Calculated properties

Calculations on molybdenum deposition on a Mo(110) substrate by thermal ALD with sequential CpMo(NO)(CO)2 and H₂O₂ exposures (doses: 10 Pa for 2 s then 100 Pa for 10 s, with 5 s purges) with a mean-field microkinetic model on optB88-vdW//rev-vdW-DF2 (worse than guessing on published processes) (remark: this model missed its lab check; the model has no sink for the precursor's carbon, so any that stays limits growth; saturation is unsure, as dense layers rebuild the surface; no growth of Mo, with solid MoO2 favoured; that may be false, as this functional puts deposition too far uphill) yield a net Mo gain per ALD cycle at a substrate temperature of 100 °C of 0.00 atoms/nm² and a net Mo gain per ALD cycle at a substrate temperature of 200 °C of 0.00 atoms/nm².